a mean-field microkinetic model on rev-vdW-DF2 (worse than guessing on published processes) run on Ir thermal ALD process Ir(CH2CHCH2)3/1,3-cyclohexadiene on Ir(111), doses: 10 Pa for 2 s then 100 Pa for 10 s, with 5 s purges, chd: 1,3-cyclohexadiene (remark: this model missed its lab check; the precursor already loosens a ligand as it lands; the model has no sink for the precursor's carbon, so any that stays limits growth; no growth of Ir, with solid C favoured; that may be false, as this functional puts deposition too far uphill) finished: net Ir deposition per ALD cycle at 100 °C = 0.011 atoms/nm², net Ir deposition per ALD cycle at 200 °C = 0.00 atoms/nm², net Ir deposition per ALD cycle at 300 °C = 0.00 atoms/nm², net Ir deposition per ALD cycle at 400 °C = 0.00 atoms/nm²
a mean-field microkinetic model on optB88-vdW//rev-vdW-DF2 (worse than guessing on published processes) run on Ir(CH2CHCH2)(CO)3–purge–SiH3N(CH3)2–purge sequence for thermal ALD of IrSi on the Si-terminated IrSi(011) substrate (lattice constants b < a < c), doses: 10 Pa for 2 s then 100 Pa for 10 s, with 5 s purges (remark: this model missed its lab check; growth from the precursor alone may be false; the model has no sink for the precursor's carbon, so any that stays limits growth; self-limited growth, off the film's composition, with solid C favoured) finished: net Ir deposition per ALD cycle at 200 °C = 1.5 atoms/nm², net Si deposition per ALD cycle at 200 °C = 2.5 atoms/nm²